Simulation summary

Task: estimate the DFT (r2SCAN) result for Cd2Ti5 in #12 (on the lattice of Ti5In2).
Answer: mean distance to the nearest neighbour 2.844 Å and mean distance from the Cd site to its 12 nearest neighbours 2.968 Å

Q: What does DFT (r2SCAN) give for Cs2Lu2Bi2S in I4/mmm (+2.4% uniaxial strain along [100], other dimensions held)?
A: The mean distance to the nearest neighbour is 3.078 Å, the shortest distance from S to its first shell of neighbours is 2.590 Å and the longest distance from S to its first shell of neighbours is 2.652 Å.

Task: estimate the DFT (r2SCAN) result for V2BiGaO8 in #2 (on the lattice of InGaV2O8).
Answer: mean distance to the nearest neighbour 1.802 Å and mean distance from the Bi site to its 6 nearest neighbours 2.323 Å

Q: What does hybrid DFT (HSE06) give for CdSr2Sb2 in #36 (on the lattice of Ba2CdSb2)?
A: The mean distance to the nearest neighbour is 3.146 Å and the mean distance from the Sr site to its first shell of neighbours is 3.514 Å.